Calculated properties

Calculations on the reaction Si-H* + SiMe3(NHSiMe3) → Si-SiMe3* + SiMe3(NH2) (ligand exchange on a hydrogen-ended surface) on Si(100)-(2×1), with one H on each dimer atom (1.18 nm² cell) with r2SCAN+rVV10 yield a TS bond length of the new H-N bond of 1.02 angstrom, a Si-Si distance at the transition state (a bond that the reaction forms) of 2.80 Å, a saddle-point distance R(Si···H) of the bond broken in the reaction of 2.60 angstrom and a saddle-point distance R(Si···N) of the bond broken in the reaction of 2.03 angstrom.

With optB88-vdW on rev-vdW-DF2 geometries, we obtain for an ordered monolayer of the phosphonic acid C2H7O3P (R-PO(OH)2 → RPO3H* + H*, R = ethyl, H* on a surface anion) on HfO₂(001) (monoclinic, clean surface) (remark: this kind of calculation missed its lab check; at one density or more, protons moved, so the layer isn't quite the equation's product; at one density or more, includes a rearrangement of the surface) a grafting density σ with the lower energy per molecule (tested at 2.53 and 3.79) of 2.53 molecules/nm².

Calculations on an O atom (neighbours Ga at 1.81 Å (which has 4 O), Ga at 1.89 Å (6 O), In at 2.22 Å (6 O); 2.7 Å from the defect) at interstitial H (charge -1; as H on metal; nearest metals Zn at 1.6 Å, Ga at 2.0 Å, Zn at 2.2 Å, Zn at 2.8 Å and Ga at 2.9 Å) in amorphous InGaZnO₄ quenched at 3 K/ps with HSE06 on r2SCAN geometries (remark: such values missed their lab check; a learned potential made the glass; usually not the lowest form at this charge) yield an oxygen-17 quadrupolar coupling C_Q of 5.83 MHz and a quadrupolar asymmetry of 0.86.

With r2SCAN+rVV10, we obtain for Be-substituted wurtzite ZnO (25% cation-site substitution) (single-domain (0001) epitaxial film, 0% biaxial strain, alloy modeled by one Zn₃₆Be₁₂O₄₈ SQS) (remark: this method missed its lab check) an effective thin-film piezoelectric coefficient d33,f (substrate-clamped, along the surface normal) of 4.47 pm/V.

Calculations on the SiCl₃ + I⁻ channel of DEA to gaseous SiCl₃I with ωB97M-V//ωB97X-D3(BJ) (remark: not checked against measurements) yield an E_th (thermochemical, 0 K) of 0.15 eV.

With DD-RSH-CAM, we obtain for B on O's site in ferroelectric LiNbO3 (R3c) a nearest-neighbour B–O distance, charge state +5 of 1.46 angstrom, an off-center displacement of B (charge state +5) of 2.25 angstrom, a nearest-neighbour B–O distance, charge state +3 of 1.35 angstrom, an off-center displacement of B (charge state +3) of 1.72 angstrom, a nearest-neighbour B–O distance, charge state +2 of 1.34 angstrom and an off-center displacement of B (charge state +2) of 1.70 angstrom.

With rev-vdW-DF2 on r2SCAN+rVV10 geometries, we obtain for Y adatom on free-standing graphene with a 21.8° tilt grain boundary of pentagon-heptagon pairs (remark: the same calculation in r2SCAN+rVV10 missed its lab check) an adsorption energy at the most stable site, relative to the isolated atom (positive = bound) of 2.79 eV, a transition-state energy for penetration relative to the free atom of 3.73 eV, an energy at the most stable site relative to an adatom on the pristine sheet of -1.10 eV and an E_TS for penetration vs. adatom on the pristine sheet of 5.43 eV.

With r2SCAN, we obtain for Mo on Ru's site at the I1 stacking fault on (0001) in Ru (P63/mmc) a Q_Bader(Mo), site nearest the fault plane of 0.82 e, a nearest-neighbor distance of Mo on the site nearest the fault plane of 2.681 angstrom, a Bader charge of Mo far from the fault of 0.85 e, a d_NN(Mo) far from the fault of 2.645 angstrom and a relaxation volume far from the fault of 2.0 Å³.

With HSE06, we obtain for a threefold-coordinated Si atom with one dangling bond and three C neighbours, near the interface between SiO₂ and 4H-SiC(11̄00) (interface 1, 0.3 Å inside the 4H-SiC) (remark: one site in one model; shallow levels aren't counted) an equilibrium defect charge at E_F − E_V = 0, referenced to the 4H-SiC valence band of 1 e and a stable charge state for E_F at the 4H-SiC conduction band minimum of -1 e.

With rev-vdW-DF2, we obtain for the reaction Rh(C2H4)2Cp(g) + 15/2 H2(g) → Rh(s) + 2 C2H4(g) + 5 CH4(g) (remark: this method missed its lab check, putting depositions too far uphill) an E_elec(products) − E_elec(reactants) of -5.69 eV, a thermodynamic driving force as ΔG of reaction at 200 °C, each gas at 1 bar of -4.26 eV, a thermodynamic driving force as ΔG of reaction at 300 °C, each gas at 1 bar of -4.19 eV and a thermodynamic driving force as ΔG of reaction at 400 °C, each gas at 1 bar of -4.08 eV.

Calculations on the gas-phase oxidative addition NbCp(CO)3 + H2 → NbH2Cp(CO)3 with r2SCAN-D4//ωB97X-D3(BJ) (remark: the same calculation in ωB97M-V missed its lab check on activation energies) yield an enthalpy change at 298 K from the separated reactants to the singlet activated complex of step 2 of 2 of -54.0 kJ mol⁻¹.

Calculations on one Mg atom on a free-standing pristine SnS₂ monolayer with the octahedral 1T structure with RPBE on r2SCAN+rVV10 geometries (remark: the same calculation in r2SCAN+rVV10 missed its lab check; may not be converged) yield a transition-state energy for penetration relative to the free atom of 0.93 eV.